crystal & space group & method & harmonic mean of the directional hole effective masses [m_0] & Voigt–Reuss–Hill shear modulus [GPa] & modulus of elasticity (Hill average) [GPa] & c11 [GPa] & c12 [GPa] \\
\hline
GaCd₂AgSe₄ & No. 121 & r2SCAN meta-GGA & 0.273 & 16.74 & 45.58 & 69.72 & 48.28 \\